Calculated properties

tetragonal Al2Rh in P4/mmm, No. 123
functional: GGA-PBEsol
C13: 77.74 GPa
C33: 342.6 GPa
C44: 60.52 GPa

rhombohedral Ge2YGaTe5 in R3m, No. 160, on the lattice of Ge2BiGaTe5
functional: rev-vdW-DF2
DOS within ~0.2 eV of EF: 0.358 states/eV per atom

Lu3TaO7 in Cmmm
functional: GGA-PBE
ΔHf: -3.40 eV/atom

α-PbO2-type MgH2, -1% biaxial strain in the (001) plane
functional: HSE
theoretical E_gap: 4.67 eV

trigonal SnCdPb4Te6 in P-3m1, No. 164
functional: GGA-PBE
remark: doubtful
CBM effective mass: 0.13 mₑ

monoclinic ZrO2
functional: r²SCAN
ΔHf: -3.75 eV/atom
lab value: formation enthalpy -1097.5 kJ/mol (α, 298 K)

rhombohedral MnNi2Co2 in R-3m, No. 166
functional: GGA-PBEsol
V/N: 10.2 A^3/atom

orthorhombic Ti2PbBaO6 in Amm2, No. 38
functional: PET-OMat-S+D3(BJ) (machine-learned potential)
V/N: 12.9 A^3/atom